First-principles data

crystal & space group & system & theory & remark & result \\
\hline
HfO2 & Pca21 & N on O's site next to Sr on Hf's site, charge 0, spin 1/2, on the O site with 3 Hf at a mean 2.10 Å, about C1 symmetry, nucleus: Hf with 6 O at 1.99 to 2.25 Å and 1 N at 2.16 Å, 2.16 Å from the atom with the most spin & HSE06 & the electron may be partly the host's own; the isotropic part lacks core polarization & smallest-magnitude principal value of the ¹⁷⁷Hf hyperfine tensor -14.3 MHz; ¹⁷⁷Hf A-tensor eigenvalue of intermediate magnitude -14.5 MHz; largest-magnitude principal value of the ¹⁷⁷Hf hyperfine tensor -15.8 MHz \\
α-cristobalite SiO$_2$(101) surface with 4.9 OCH$_3$ groups per nm² & - & surface C atom (bonded to 3 H, and to C of the adsorbate; 0.2 Å above the adsorbate-free surface's top heavy atom) beside reacted CO (turned into C2H3O (with CH3 from the slab, on O)), surface coverage 0.61 nm⁻² & r2SCAN+rVV10 & other products may be lower & C-H bond distance 1.09 Å; length of the C–C bond to the adsorbate 1.50 Å \\
theta-Al$_2$O$_3$ & C2/m & nitrogen–hydrogen complex (N$_{O}$–H$_{i}$), charge -1, spin 1/2, on the O site with 3 Al at a mean 1.83 Å, about Cs symmetry, nucleus: Al with 4 O at 1.78 to 1.84 Å, 2.18 Å from the atom with the most spin, mean of 2 alike & r2SCAN on HSE06 geometries & this charge is never the stable one; the isotropic part lacks core polarization & ²⁷Al Fermi contact coupling A$_{iso}$ 239 MHz; axial part b of the aluminum-27 hyperfine interaction (A∥ = A$_{iso}$ + 2b) 18.3 MHz \\